DFT results

surface-hydroxylated (-111)-oriented monoclinic HfO$_2$ carrying 2.3 terminally bound and 2.3 bridged OH per nm², reaction O-H* + MoCl5 → O-MoCl4* + HCl at a full inhibitor layer of (dimethylamino)trimethylsilane (bound by SiMe3(NMe2) + H* → SiC3H9* + C2H7N; 3.1 per nm²), less one molecule per cell,, 1.31 nm² slab cell, gas phase at 10 Pa
functional: transition-state theory on rev-vdW-DF2//r2SCAN+rVV10
remark: not checked against measurements; from a constrained structure, not a true saddle; the reference layer relaxed to a lower form; with estimated vibrations
log10 of the net rate per site in s⁻¹ at 250 °C, ignoring competing reactions: 2.3
log10 of the net rate per site in s⁻¹ at 400 °C, ignoring competing reactions: 2.0
log10 of the net rate per site in s⁻¹ at 550 °C, ignoring competing reactions: 1.8

bare TiN(100), H2 adsorbed on a full inhibitor layer of benzenethiol (bound by PhSH → C6H5S* + ½ H2; 2.8 per nm²), 1.78 nm² cell, gas at 10 Pa
functional: transition-state theory on rev-vdW-DF2//r2SCAN+rVV10
remark: r2SCAN+rVV10 missed its lab check on layers' densities and losses
log10 of the fractional coverage of physisorbed or chemisorbed intact molecules in equilibrium with the gas at 250 °C, not counting reactions: -9.4

α-cristobalite SiO2(101) with 4.9 Si-H per nm², bis(cyclopentadienyl)ruthenium adsorbed, 1.63 nm² cell
functional: optB88-vdW//r2SCAN+rVV10
remark: not checked against measurements
adsorption energy of the intact molecule, negative when bound: -0.60 eV

Si(100)-(2×1), with one OH and one H on each dimer, and every OH on the same side of the row, reaction Si-H* + MoCl5 → Si-Cl* + MoHCl4 at a full inhibitor layer of (dimethylamino)trimethylsilane (bound by SiMe3(NMe2) + H* → SiC3H9* + C2H7N; 3.4 per nm²), less one molecule per cell,, 1.18 nm² cell
functional: HSE06-D3(BJ)//r2SCAN+rVV10
remark: not checked against measurements; an unconfirmed saddle; its electronic state is in doubt
transition-state energy relative to the separated reactants: 0.34 eV
change in transition-state energy due to the inhibitor (inhibited − uninhibited, most favorable site on each): 0.87 eV

0.25 ML O(hcp)/Ru(0001) in the (2×2) phase, reaction HfCl4 → HfCl3* + Cl* at a full inhibitor layer of butanethiol (bound by BuSH → C4H9S* + ½ H2; 5.7 per nm²), 1.76 nm² slab cell, gas phase at 10 Pa
functional: transition-state theory on rev-vdW-DF2//r2SCAN+rVV10
remark: not checked against measurements; the inhibitors move aside, over an unknown barrier; the product can fall back, so it assumes a further step that takes 1 s; the top may be a constrained point on the way into the layer; with estimated vibrations
log10 of the net rate per site in s⁻¹ at 150 °C, ignoring competing reactions: -34.7
log10 of the net rate per site in s⁻¹ at 250 °C, ignoring competing reactions: -30.6
log10 of the net rate per site in s⁻¹ at 350 °C, ignoring competing reactions: -27.8

bare Cu(111), bis(ethylcyclopentadienyl)ruthenium adsorbed on a full inhibitor layer of 1,2-ethanedithiol (bound by ethanedithiol → C2H5S2* + ½ H2; 6.1 per nm²), 1.48 nm² cell, gas at 10 Pa
functional: transition-state theory on rev-vdW-DF2//r2SCAN+rVV10
remark: not checked against measurements; with estimated vibrations
log10 of the fractional coverage of physisorbed or chemisorbed intact molecules in equilibrium with the gas at 250 °C, not counting reactions: -9.0

a-MoO$_3$ surface (4.1 OH nm⁻²) representing the native oxide of molybdenum, tricarbonyl(trimethylenemethane)ruthenium adsorbed on a full inhibitor layer of bis(dimethylamino)dimethylsilane (bound by SiMe2(NMe2)2 + H* → SiC4H12N* + C2H7N; 2.0 per nm²), 1.46 nm² slab cell, gas phase at 10 Pa
functional: transition-state theory on HSE06-D3(BJ)//r2SCAN+rVV10
remark: not checked against measurements; one patch of a glass that a learned potential made; with estimated vibrations
log10 of the fractional coverage of physisorbed or chemisorbed intact molecules in equilibrium with the gas at 250 °C, not counting reactions: -9.3

bare CoSi2(111), ending in a Si-Co-Si trilayer, reaction [C6H5N]H* + Hf(NMe2)4 → [C6H5N]Hf(NMe2)3* + HNMe2 (Hf(NMe2)4 = tetrakis(dimethylamido)hafnium) at a full inhibitor layer of aniline (bound by aniline → C6H6N* + H*; 3.6 per nm²), less one molecule per cell,, 1.10 nm² cell
functional: r2SCAN+rVV10
remark: not checked against measurements
E(separated products) − E(separated reactants): 0.03 eV

a-Si$_3$N$_4$ with an areal density of 4.3 per nm² for NH$_2$ and 4.3 per nm² for NH, reaction NH2* + HexSH → C6H13S* + NH3 (HexSH = hexanethiol), in-plane cell area 1.16 nm²
functional: rev-vdW-DF2//r2SCAN+rVV10
remark: not checked against measurements; its edge-sharing tetrahedra may be unusually reactive; one patch of a glass that a learned potential made; the slab has a lower form
energy of the adsorbed products relative to the separated reactants: -0.90 eV
product desorption energy: 0.52 eV

clean (110) facet of W, reaction AlCl3 → AlCl2* + Cl* at a full inhibitor layer of aniline (bound by aniline → C6H6N* + ½ H2; 2.7 per nm²), less one molecule per cell,, in-plane cell area 1.48 nm²
functional: r2SCAN+rVV10
atoms-in-molecules (AIM) charge of the reacting W atom at the transition state: 0.16 e
atoms-in-molecules (AIM) charge of the reacting Al atom at the transition state: 1.86 e
atoms-in-molecules (AIM) charge of the reacting Cl atom at the transition state: -0.70 e

native-oxide model for ruthenium consisting of a disordered RuO$_2$ layer on Ru(0001) with 3.8 OH per square nanometre, reaction HfCp2Cl2 → Hf(C5H5)Cl2* + C5H5* (with further changes of bonds; HfCp2Cl2 = dichlorobis(cyclopentadienyl)hafnium), in-plane cell area 1.57 nm²
functional: rev-vdW-DF2//r2SCAN+rVV10
remark: r2SCAN+rVV10 missed its lab check on barriers; a lower path may exist; includes a rearrangement of the surface; its electronic state is in doubt; one patch of a glass that a learned potential made; other bonds change too
E$_{TS}$ − E$_{IS}$, with the adsorbed state as initial state (IS): 1.04 eV

amorphous Al$_2$O$_3$ with a surface F density of 7.2 nm⁻², reaction F* + HfCl4 → Cl* + HfFCl3 at a full inhibitor layer of aniline (bound by aniline → aniline*; 0.9 per nm²), 1.11 nm² slab cell, gas phase at 10 Pa
functional: transition-state theory on HSE06-D3(BJ)//r2SCAN+rVV10
remark: not checked against measurements; in the adsorbed product the ligand only bridges to the surface; one patch of a glass that a learned potential made; the slab has a lower form; with estimated vibrations
log10 of the backward rate constant (s⁻¹) at 250 °C: 10.0
Arrhenius desorption energy E$_{des}$ of the gaseous product, T = 250 °C: 1.31 eV
log10[k$_{des}$(product) (s⁻¹)] at 250 °C: 5.1

bare C54-TiSi2(001), reaction C2H5O* + H2 → EtOH + H* at a full inhibitor layer of ethanol (bound by EtOH → C2H5O* + H*; 5.1 per nm²), 1.57 nm² cell
functional: r2SCAN+rVV10
remark: the reference surface relaxed to a lower form; the slab has a lower form; the surface rearranged as it relaxed
atoms-in-molecules (AIM) charge of the reacting Ti atom at the transition state: 1.49 e
atoms-in-molecules (AIM) charge of the reacting O atom at the transition state: -1.15 e

clean (110) facet of Mo, reaction C3H9Si* → CH3* + C2H6Si* at a full inhibitor layer of chlorotrimethylsilane (bound by SiMe3Cl → SiC3H9* + Cl*; 2.0 per nm²), in-plane cell area 1.54 nm²
functional: rev-vdW-DF2//r2SCAN+rVV10
remark: r2SCAN+rVV10 missed its lab check on layers' densities and losses; the products may lie far above their lowest places
energy of reaction to the adsorbed products: 0.06 eV

amorphous InGaZnO$_4$ with 6.9×10¹⁴ OH/cm², RuO4 adsorbed, in-plane cell area 1.16 nm²
functional: transition-state theory on optB88-vdW//r2SCAN+rVV10
remark: not checked against measurements; one patch of a glass that a learned potential made; the slab has a lower form
activation energy for molecular desorption from the Arrhenius equation at 250 °C: 0.72 eV
150 °C rate constant for desorption as the intact molecule, as log10(k/s⁻¹): 8.3
250 °C rate constant for desorption as the intact molecule, as log10(k/s⁻¹): 10.0
350 °C rate constant for desorption as the intact molecule, as log10(k/s⁻¹): 11.1
450 °C rate constant for desorption as the intact molecule, as log10(k/s⁻¹): 11.9

amorphous WO$_3$ slab with a surface OH density of 4.1 per nm², modeling the native oxide on tungsten, MoO2Cl2 adsorbed on a full inhibitor layer of trimethoxy(propyl)silane (bound by Si(nPr)(OMe)3 + H* → SiC5H13O2* + CH4O; 2.0 per nm²), less one molecule per cell,, in-plane cell area 1.46 nm²
functional: r2SCAN+rVV10
remark: one patch of a glass that a learned potential made
nearest-neighbour distance from the molecule's O to surface W: 2.22 angstrom
nearest-neighbour distance from the molecule's Mo to surface O: 2.13 angstrom
h(Mo) of the precursor above the uppermost heavy atom of the unperturbed layer: -2.4 angstrom
Q$_{Bader}$(adsorbate): -0.07 e

bare NiAl(110), reaction [C4H9S]* + HfCl4 → Cl* + [C4H9S]HfCl3 at a full inhibitor layer of butanethiol (bound by BuSH → C4H9S* + ½ H2; 6.5 per nm²), less one molecule per cell,, 0.92 nm² cell, gas at 10 Pa
functional: transition-state theory on rev-vdW-DF2//r2SCAN+rVV10
remark: not checked against measurements; a structure isn't fully relaxed; from a constrained structure, not a true saddle; the reference layer relaxed to a lower form; the top may be a constrained point on the way into the layer; with estimated vibrations
decadic logarithm of the rate coefficient in s⁻¹ for reaction out of the adsorbed state at 250 °C: -21.5

bare cubic TaN(100), distorted, reaction Hf(NMe2)4 → C8H23HfN4* + H* (by C-H scission, with the H going to the surface's N; Hf(NMe2)4 = tetrakis(dimethylamido)hafnium), 1.54 nm² cell
functional: RPBE//r2SCAN+rVV10
remark: not checked against measurements; a structure isn't fully relaxed; its electronic state is in doubt; the ideal slab's distortion is peculiar to this cell
energy of the adsorbed products relative to the separated reactants: 1.10 eV

hydroxylated monoclinic ZrO2(-111), with 4.5 bridging OH per nm², carrying the product of O-H* + Mo(NMe2)4 → O-Mo(NMe2)3* + HNMe2, reaction Mo(NMe2)3* + H2 → MoH(NMe2)2* + HNMe2 (with further changes of bonds), in-plane cell area 1.33 nm²
functional: ωB97M-V//r2SCAN+rVV10
remark: not checked against measurements; a barrierless path may exist; the precursor's own reaction is doubtful
transition-state energy relative to the separated reactants: 0.74 eV

hydroxylated rutile SnO$_2$ (110) slab with 4.7 terminal OH/nm² and 4.7 bridging OH/nm², tricarbonyl(trimethylenemethane)ruthenium adsorbed on a full inhibitor layer of (dimethylamino)trimethylsilane (bound by SiMe3(NMe2) + H* → SiC3H9* + C2H7N; 2.3 per nm²), less one molecule per cell,, 1.29 nm² slab cell, gas phase at 10 Pa
functional: transition-state theory on optB88-vdW//r2SCAN+rVV10
remark: not checked against measurements; sensitive to the slab's thickness; with estimated vibrations
log10 of the fractional coverage of physisorbed or chemisorbed intact molecules in equilibrium with the gas at 250 °C, not counting reactions: -6.0

hydroxylated wurtzite ZnO(0001), with 5.6 bridging OH per nm², bis(cyclopentadienyl)ruthenium adsorbed, 1.08 nm² cell
functional: r2SCAN+rVV10
remark: the polar slab has an unscreened field
nearest-neighbour distance from the molecule's H to surface Zn: 2.68 angstrom
Q$_{Bader}$(adsorbate): -0.02 e

Cu2O(100) with 5.6 bridging OH per nm² (a model of copper's native oxide), carrying the product of O-H* + RuCpEt(CO)2 → O-RuEt(CO)2* + CpH, H2 adsorbed, 1.43 nm² slab cell, gas phase at 10 Pa
functional: transition-state theory on r2SCAN+rVV10
remark: not checked against measurements; the precursor's own reaction is doubtful
log10 of the fractional coverage of physisorbed or chemisorbed intact molecules in equilibrium with the gas at 250 °C, not counting reactions: -7.5

Si0.5Ge0.5(100)-(2×1), with one H on each dimer atom, reaction Ge-H* + SiCl4 → Ge-Cl* + SiHCl3, 1.22 nm² cell, gas at 10 Pa
functional: transition-state theory on ωB97M-V//r2SCAN+rVV10
remark: r2SCAN+rVV10 missed its lab check on sticking probabilities; one random arrangement of the alloy
Arrhenius activation energy for reaction from the adsorbed state (250 °C): 1.72 eV
decadic logarithm of the rate coefficient in s⁻¹ for reaction out of the adsorbed state at 250 °C: -4.4
log10 of the backward rate constant (s⁻¹) at 250 °C: -3.5
log10 of the reaction probability per surface collision at 250 °C: -17.0